First-principles data

When a Ga atom (in C4H10Ga; bonded to 2 C, and to 2 O of the surface) of the adsorbed product of the step GaEt3 → GaEt2* + Et* on bare monoclinic HfO2(-111) (coverage 0.76 per nm²) is calculated with PBEsol ΔSCF on r2SCAN+rVV10 geometries (remark: its lab check passed, but had no case like this; its calibration, in a metal, may not carry over; the product may have lower forms), the Ga 2p3/2 core-level binding energy (CLBE, from the surface's pre-adsorption vacuum level, aligned to one measured peak) is 1121.90 eV.
We ran LAK on r2SCAN geometries on an In atom (neighbours O at 2.10, 2.12, 2.15 and 2.34 Å; H at 1.83 Å; nearest metal Ga at 3.02 Å; 1.83 Å from the defect) at an O vacancy with one H 2.4 Å away (charge 0; as H on metal; the missing O was bonded to 2 In and 1 Ga; the metals nearest to the vacant site are Ga at 1.7 Å, In at 2.0 Å, In at 2.6 Å, In at 3.1 Å and Ga at 3.5 Å) in amorphous In-Ga oxide (In:Ga = 1:2) (remark: a learned potential made the glass; this form is never the stable one in HSE06) and found that its site-projected s spin magnetisation (PAW sphere) is 0.001 electrons, its atomic p spin population (PAW sphere) is 0.003 electrons and its d spin density integrated over the atom's PAW sphere is 0.004 electrons.
We ran r²SCAN on a N atom occupying a P lattice site adjacent to an O atom occupying a P lattice site in zinc-blende InP (charge +1, Cs symmetry, local vibrational mode: the 3rd highest of 6, shared by the defect's N and O) (remark: the structure may be metastable in r2SCAN) and found that its harmonic frequency is 399 cm^-1, its harmonic wavenumber for a supercell of 64 lattice sites with single-k-point sampling is 397 cm^-1, its harmonic LVM frequency (defect nitrogen as ¹⁵N instead of ¹⁴N) is 394 cm^-1 and its ω_harm (¹⁶O→¹⁸O at defect O) is 396 cm^-1.
When H2O on Mo(110) with preadsorbed ethylbenzene (1.7 molecules/nm²) (1.75 nm² cell, PhEt: ethylbenzene) is calculated with RPBE//rev-vdW-DF2 (remark: the same calculation in rev-vdW-DF2 missed its lab check on clean surfaces; the search may have missed a lower arrangement of the layer; the clean surface's cell may differ in width), the coverage-induced change in adsorption energy from the clean surface (positive if weaker) is 0.18 eV.